Calculated properties

r2SCAN+rVV10 run on SiO2 on Si(001) (model 2), Si dangling bond (backed by three Si, a centre of the Pb family) near the interface, 1.2 Å into the Si from interface 2, total charge 0, reaction: Si• + H2 → Si-H + H (remark: one path at one site in one model; the released atom ends up bonded, not free; the same calculation in HSE06 missed its lab check) finished: initial-state energy relative to the isolated neutral dangling bond and gas-phase H2 = 0.20 eV, transition-state energy relative to the isolated neutral dangling bond and gas-phase H2 = 0.65 eV, FS energy referenced to the separated reactants, neutral dangling bond and gas-phase H2 = 0.12 eV, asymptotic reaction energy (separated reactants to separated products) = 1.23 eV
r2SCAN run on InGaZnO4 in the amorphous phase, O atom (bonded to 1 In, 1 Ga and 1 Zn; 1.95 Å from the defect) at an O vacancy holding two H (charge +2; as one H on metal and a hydroxyl; the missing O was bonded to 3 In and 1 Zn; nearest metals In at 1.8 Å, Zn at 2.0 Å, In at 2.4 Å, In at 2.6 Å and Ga at 3.5 Å) (remark: not checked against measurements; a learned potential made the glass; includes a lasting rearrangement of the glass; without the cell's charged background, about 0.2 eV higher per unit of positive charge; with the core hole its sign may differ) finished: initial-state ΔBE(O 1s) vs. the O mean in the defect-free film = 0.13 eV, defect-induced initial-state shift in the O 1s binding energy of the same atom = 0.35 eV
transition-state theory on ωB97M-V//r2SCAN+rVV10 run on AlN(0001), with NH2 on three in four of the top Al atoms and NH3 on the rest, reaction N-H* + Ru(tmm)(CO)3 → N-Ru(CO)3(tmm·H)* (with one of the surface's NH2 pulled off it and onto the Ru in the product's settled form, so that the unit has no bond to the surface; Ru(tmm)(CO)3 = tricarbonyl(trimethylenemethane)ruthenium), 1.00 nm² cell, gas at 10 Pa (remark: r2SCAN+rVV10 missed its lab check on sticking probabilities; a lower path may exist; a product has no bond to the surface, and might desorb; other bonds change too; the polar slab has an unscreened field; the product can fall back, so it assumes a further step that takes 1 s; with estimated vibrations) finished: log10 of the site-normalised net rate (s⁻¹) at 150 °C, parallel reactions not considered = -30.2, log10 of the site-normalised net rate (s⁻¹) at 250 °C, parallel reactions not considered = -26.9, log10 of the site-normalised net rate (s⁻¹) at 350 °C, parallel reactions not considered = -24.6, log10 of the site-normalised net rate (s⁻¹) at 450 °C, parallel reactions not considered = -22.9
transition-state theory on rev-vdW-DF2//r2SCAN+rVV10 run on bare Ru(0001), reaction Ru(EtCp)(dmpd) → C14H19Ru* + H* (by C-H scission; Ru(EtCp)(dmpd) = (2,4-dimethylpentadienyl)(ethylcyclopentadienyl)ruthenium) at a full inhibitor layer of trimethoxy(propyl)silane (bound by Si(nPr)(OMe)3 → SiC6H15O3* + ½ H2; 1.9 per nm²), 1.57 nm² cell, gas at 10 Pa (remark: not checked against measurements; an unconfirmed saddle; with estimated vibrations) finished: Arrhenius Ea of the reaction from the adsorbed state at 250 °C = 1.76 eV, log10(k/s⁻¹) from the adsorbed state at 250 °C = -2.9, log10 of the probability of reaction per gas-surface collision at 250 °C = -16.8
rev-vdW-DF2 run on SiHBr* → SiH* + Br* on Mo(321) (remark: this method missed its lab check; no saddle, as the path falls straight to the products) finished: E_max(proposed path) − E(adsorbed reactant) = 0.08 eV
HSE06 (partly with r2SCAN force constants) + T-matrix and Boltzmann transport run on tetragonal rutile stannic oxide, point defect Si_Sn, neutral defects, 1 × 10²⁰ cm⁻³, directionally averaged (remark: the same calculation in r2SCAN missed its lab check) finished: phononic thermal conductivity kph at 200 K = 60.2 W/(m K), phononic thermal conductivity kph at 400 K = 28.9 W/(m K), phononic thermal conductivity kph at 600 K = 19.1 W/(m K)
r2SCAN + Boltzmann transport run on bare CsCl-type ScAl(110) with an atomically flat surface, primitive surface unit cell (remark: this method missed its lab check on pure metals; the bare face reconstructs in a wider cell) finished: 1 - p (0 for a specular surface) = 0.030, resistivity size-effect coefficient per surface, Δρ × t, thick-film limit, average over current directions = 1.13 μΩ cm nm, thickness-normalised excess resistivity Δρ·d for one surface of a thick film, current in the [001] direction = 0.14 μΩ cm nm, thickness-normalised excess resistivity Δρ·d for one surface of a thick film, current in the [1-10] direction = 2.11 μΩ cm nm, pre-relaxation diffuseness 1 - p of electron scattering (0 if perfectly specular) = 0.030, thickness-normalised excess resistivity Δρ·d for one surface of a thick film, 100% diffuse scattering = 37.71 μΩ cm nm
r2SCAN + T-matrix and Boltzmann transport run on bixbyite indium sesquioxide (space group Ia-3, #206), point defect P_O, charge state +5, P relaxed off-center, resembling an interstitial–vacancy pair, free-carrier scattering neglected (remark: this method missed its lab check on dopants that give free carriers; the defect's scattering is probably a little low; may not be converged in the phonon mesh; rough, as an atom is too loosely held to be harmonic) finished: concentration of defects at which the phonon thermal conductivity at room temperature falls by 10% = 3.8e+18 per cm³, concentration of defects at which the phonon thermal conductivity at room temperature falls by 50% = 5.8e+19 per cm³